We ran DFT-r2SCAN on NaGa4Al7O16 (P63/mmc) and found that its density ρ is 4.21 g cm⁻³ and its cohesive energy of the solid is 5.79 eV per atom. When Pr2Ni2O7 (Fd-3m) is calculated with DFT-r2SCAN, the density ρ is 6.48 g cm⁻³ and the ΔE vs. competing phases is 180 meV/atom. We ran r2SCAN+rVV10 on AcOI (P4/nmm) and found that its density ρ is 7.35 g cm⁻³, its ΔE vs. competing phases is -191 meV/atom and its cohesive energy of the solid is 5.82 eV per atom. When Sc7InSn4Se16 (R3m) is calculated with r2SCAN+rVV10, the density ρ is 5.08 g cm⁻³, the ΔE vs. competing phases is 92 meV/atom and the cohesive energy of the solid is 4.53 eV per atom. We ran r2SCAN+rVV10 on SbAsTe2Se (R3m) and found that its density ρ is 6.12 g cm⁻³, its ΔE vs. competing phases is 13 meV/atom and its cohesive energy of the solid is 2.82 eV per atom. When Bi4Sb2O9 (Aem2) is calculated with r2SCAN+rVV10, the density ρ is 8.21 g cm⁻³, the ΔE vs. competing phases is 121 meV/atom and the cohesive energy of the solid is 4.07 eV per atom. We ran DFT-r2SCAN on LiGe (I41/amd) and found that its density ρ is 4.17 g cm⁻³, its ΔE vs. competing phases is 114 meV/atom, its cohesive energy of the solid is 2.92 eV per atom and its electronic DOS g(EF) is 0.26 per eV per atom. In the lab, LiGe (I41/a) shows a density of 3.75 g/cm³. We ran DFT-r2SCAN on CuMn3N4 (I4/mmm) and found that its density ρ is 6.50 g cm⁻³, its ΔE vs. competing phases is 172 meV/atom, its cohesive energy of the solid is 4.36 eV per atom and its electronic DOS g(EF) is 0.30 per eV per atom. When Cu2MgO3 (Pmmn) is calculated with r2SCAN+U, the density ρ is 5.57 g cm⁻³ and the ΔE vs. competing phases is 19 meV/atom. When KSbO3 (Cmcm) is calculated with DFT-r2SCAN, the density ρ is 5.10 g cm⁻³, the ΔE vs. competing phases is 48 meV/atom and the cohesive energy of the solid is 4.12 eV per atom. We ran DFT-r2SCAN on HgZn2Se3 (Cc) and found that its density ρ is 6.35 g cm⁻³, its ΔE vs. competing phases is 11 meV/atom and its cohesive energy of the solid is 2.48 eV per atom. When NF3 (P213) is calculated with r2SCAN+rVV10, the density ρ is 2.17 g cm⁻³, the ΔE vs. competing phases is 7 meV/atom and the cohesive energy of the solid is 2.39 eV per atom. We ran r2SCAN+rVV10 on CaMg(O2)2 (P21/c) and found that its density ρ is 3.25 g cm⁻³, its ΔE vs. competing phases is 110 meV/atom and its cohesive energy of the solid is 4.58 eV per atom. We ran r2SCAN+rVV10 on Ba4Cu7Sn19 (I-43m) and found that its density ρ is 6.45 g cm⁻³, its ΔE vs. competing phases is 113 meV/atom, its cohesive energy of the solid is 3.65 eV per atom and its electronic DOS g(EF) is 0.30 per eV per atom. When Cs8Rb2Hf5O2F30 (P-1) is calculated with r2SCAN+rVV10, the density ρ is 5.34 g cm⁻³, the ΔE vs. competing phases is 113 meV/atom and the cohesive energy of the solid is 5.05 eV per atom. We ran DFT-r2SCAN on MgTi2O5 (Cc) and found that its density ρ is 3.95 g cm⁻³, its ΔE vs. competing phases is 24 meV/atom and its cohesive energy of the solid is 6.40 eV per atom. In the lab, MgTi2O5 (Cmcm) shows a density of 3.66 g/cm³. We ran r2SCAN+rVV10 on AgIn (Pm-3m) and found that its density ρ is 9.14 g cm⁻³, its ΔE vs. competing phases is 103 meV/atom, its cohesive energy of the solid is 2.86 eV per atom and its electronic DOS g(EF) is 0.35 per eV per atom. When Th2CoB10 (Pbam) is calculated with DFT-r2SCAN, the density ρ is 7.98 g cm⁻³, the ΔE vs. competing phases is -72 meV/atom, the cohesive energy of the solid is 6.66 eV per atom and the electronic DOS g(EF) is 0.20 per eV per atom. We ran DFT-r2SCAN on ZrTaCN (P4/mmm) and found that its density ρ is 10.68 g cm⁻³, its ΔE vs. competing phases is 88 meV/atom, its cohesive energy of the solid is 7.72 eV per atom and its electronic DOS g(EF) is 0.32 per eV per atom. We ran r2SCAN+rVV10 on TiNI (P4/nmm) and found that its density ρ is 4.49 g cm⁻³, its cohesive energy of the solid is 5.07 eV per atom and its electronic DOS g(EF) is 0.129 per eV per atom. When PrNiSbO6 (P312) is calculated with DFT-r2SCAN, the density ρ is 6.02 g cm⁻³ and the ΔE vs. competing phases is 0 meV/atom. When LiAl2TaN4 (Pmn21) is calculated with DFT-r2SCAN, the density ρ is 5.40 g cm⁻³, the ΔE vs. competing phases is 89 meV/atom and the cohesive energy of the solid is 5.85 eV per atom. When Pb4PoTe3 (Pm-3m) is calculated with r2SCAN+rVV10, the density ρ is 8.51 g cm⁻³, the ΔE vs. competing phases is 3 meV/atom and the cohesive energy of the solid is 3.22 eV per atom. When ReTc2Si (P4/mmm) is calculated with DFT-r2SCAN, the density ρ is 12.55 g cm⁻³, the cohesive energy of the solid is 6.44 eV per atom and the electronic DOS g(EF) is 0.627 per eV per atom.